First-principles data

r²SCAN+rVV10 gives a C atom occupying a Zn lattice site in zinc telluride [F-43m] (remark: the spin is unsure) a local moment on the C atom (charge -2, in its PAW sphere) of 0.79 μB and a local moment on the C atom (charge -3, in its PAW sphere) of 0.40 μB.
r²SCAN gives a C atom occupying a N lattice site in GaAl7N8 [Cm] (an ordered alloy, on the 2a site with 3 Al + 1 Ga neighbours at a mean 1.91 Å) (remark: the spin is unsure; this charge state isn't settled) a local moment on the C atom (charge +2, in its PAW sphere) of 0.86 μB and a local moment on the C atom (charge +1, in its PAW sphere) of 0.60 μB.
r²SCAN+rVV10 predicts that a C interstitial defect in cristobalite-like germanium diselenide [I-42d] (remark: the spin is unsure; a lower state may be missing) has a local moment on the C atom (charge -1, in its PAW sphere) of 0.16 μB.
r²SCAN predicts that a C atom occupying an O lattice site in polar orthorhombic zirconium oxide (on the 4a site with 3 Zr + 1 O neighbours at a mean 2.23 Å) has a local moment on the C atom (charge +3, in its PAW sphere) of 0.32 μB, a local moment on the C atom (charge +1, in its PAW sphere) of 0.32 μB and a local moment on the C atom (charge -1, in its PAW sphere) of 0.35 μB.
r²SCAN predicts that a C atom occupying a Ta lattice site in B-tantalum(V) oxide (remark: this charge state isn't settled) has a local moment on the C atom (charge +2, in its PAW sphere) of 0.00 μB.
r²SCAN gives a C atom occupying a Ti lattice site in tetragonal perovskite barium titanium oxide (remark: the perfect host is probably unstable at 0 K; this charge state isn't settled) a local moment on the C atom (charge +3, in its PAW sphere) of 0.00 μB.
r²SCAN gives a C atom occupying an Al lattice site in rhombohedral aluminum trifluoride (remark: the spin is unsure) a local moment on the C atom (charge -2, in its PAW sphere) of 0.49 μB and a local moment on the C atom (charge -3, in its PAW sphere) of 0.93 μB.
r²SCAN gives a C atom occupying an O lattice site in yttrium aluminum garnet (Y3Al5O12) (remark: this charge state isn't settled) a local moment on the C atom (charge +3, in its PAW sphere) of 0.40 μB, a local moment on the C atom (charge +1, in its PAW sphere) of 0.38 μB and a local moment on the C atom (charge -1, in its PAW sphere) of 0.38 μB.
r²SCAN predicts that a C interstitial defect in zinc-blende cadmium(II) sulfide [F-43m] (remark: the spin is unsure; a lower state may be missing) has a local moment on the C atom (charge 0, in its PAW sphere) of 0.62 μB.